Calculated properties

According to r²SCAN+rVV10, orthorhombic Be2PI (space group Pmmn, no. 59) has a ΔH_f of -0.4 eV/atom.